{"formula": "Cd2OSe", "sg": "No. 36", "xc": "r²SCAN", "K_0 [GPa]": 72}
{"formula": "C10H18O4Sn2", "sg": "P-1", "xc": "r2SCAN+rVV10", "K_0 [GPa]": 13}